formula  symmetry  case  functional  remark  net magnetic moment [μB/atom]
manganese selenide  P6$_3$/mmc  -  HSE06  not the ground state  2.47
CrCuSrAs$_2$(100) surface  I-4m2  4.0 Å thick  r²SCAN  -  0.60
NiPt$_3$Fe$_4$(110) surface  P4/mmm  3.8 Å thick  SOGGA  -  1.78
Pt4Au  -  (101) film, about 10 Å thick ({531} on the underlying cubic axes), with Ni for the outermost Pt  PBEsol  -  0.23
Pd$_5$Co(100) surface  Cmmm  5.7 Å thick  r²SCAN  -  0.65
Ga$_5$NiIr$_6$(001) surface  Immm  12.7 Å thick  PBEsol  -  0.06
Ni$_2$CuPtFe  Pm  -  PBEsol  -  0.77
Ru$_2$USi$_2$(100) surface  I4/mmm  4.1 Å thick  LDA  not the ground state  0.37
Ru2Rh2Co3  R3m  -  vdW-DF2  -  0.76
copper metavanadate(110) surface  P-1  9.6 Å thick  PBEsol  -  0.11
MgSnCoF6  P312  (11-20) surface, 10.6 Å film  HISS  -  0.33
Pt$_3$Co$_4$Rh  C2/m  -  r²SCAN  -  1.21
MnNiCo₆B₄  Amm2  -  r²SCAN  -  0.92
LaMoO4  I41/amd  -  HISS  -  0.17
AgPd$_6$Fe$_2$  -  (001)-oriented film, ~8 Å thick, indexed on the ordered crystal's axes, outermost Fe replaced by Ni  rev-vdW-DF2  -  0.40
AgPd$_6$Mn$_2$(001) surface  C2/m  7.8 Å thick  HSE03  not the ground state  1.11
U$_2$AsN$_2$(11-20) surface  P-3m1  3.8 Å thick  r²SCAN  -  0.60
FeSrCaBaO$_6$  I-4  -  HSE06  -  0.40
Pt$_4$CoFe$_5$(110) surface  Pmmm  4.3 Å thick  PBEsol  -  1.90
LaCr2P2  I4/mmm  -  r2SCAN+SOC  -  0.65
Mn$_4$GeS$_8$(001) surface  F-43m  4.6 Å thick  r²SCAN  -  1.23
Ni$_4$Pd$_3$(11-20) surface  R3m  6.6 Å thick  r²SCAN  -  0.65
PtEuGe$_3$(100) surface  I4mm  6.7 Å thick  HSE06  -  1.41
ZnMgFe$_4$Mn$_2$N$_2$  I4/mmm  -  OFR2  -  1.52
orthorhombic FeLuO$_3$(001) surface  -  10.1 Å thick  HSE06  -  1.00
double perovskite SFRO(100) surface  I4/m  11.0 Å thick  PBEsol  doubtful  0.30
Ti2TaMn3  P4/mmm  (110) surface, 6.3 Å film  PBEsol  -  0.53
Rh$_2$UGe$_2$  P4/nmm  -  r²SCAN  not the ground state  0.52
Mn$_2$NiCo  P4/mmm  -  PBEsol  -  2.17
MnAlSi  P4/nmm  (001) surface, 11.4 Å film  HSE06  -  1.14
Cu$_2$RuY$_8$  -  (110)-oriented film, ~10 Å thick, indexed on the ordered crystal's axes, outermost Y replaced by Lu  PBEsol  -  0.04
PtCoNi$_6$  P-6m2  -  r²SCAN  -  0.86